DFT results

Within r²SCAN0, orthorhombic Ba$_2$SrO$_3$ (Immm) is found to have a computed E$_{gap}$ of 4.49 eV.
Cu2ZnSiS4 (Pmn21) was studied in HSE06+D3, where its computed E$_{gap}$ equals 2.82 eV. In the lab, it shows a band gap of 2.94 eV (orthorhombic, wurtzite-derived).
monoclinic Ba$_3$Ga$_3$N$_5$ (C2/c) was studied in HSE06, where its computed E$_{gap}$ equals 2.60 eV.
rhombohedral SrAl$_2$Sb$_2$O$_7$ (R-3) was studied in HSE06, where its computed E$_{gap}$ equals 4.44 eV.
Within HSE06, HfF4 (C2/c) is found to have a computed E$_{gap}$ of 7.79 eV.
triclinic Ba$_4$VN$_4$ (P-1) was studied in r²SCANh, where its computed E$_{gap}$ equals 0.49 eV.
rhombohedral Pt$_{11}$HfS$_{24}$ (R-3) was studied in rev-vdW-DF2, where its computed E$_{gap}$ equals 0.61 eV.
cubic Sc$_{16}$Cu$_{32}$Ga$_{15}$As (Im-3m) was studied in r2SCAN, where its computed E$_{gap}$ equals 0.00 eV.